DFT results

formula	symmetry	case	functional	result
DyPd7Au4	P-1	-	r2SCAN meta-GGA	elastic shear modulus 45 GPa; Young's modulus 124 GPa
Zr2AlC MAX phase	-	(10-10) slab	r2SCAN meta-GGA	surface energy σ 1.7 J/m2
Hf4MoN4	I4/m	-	r2SCAN+rVV10	atomic volume 12 Å3/atom
CaWN3	C2/m	-	r2SCAN meta-GGA	atomic volume 14 Å3/atom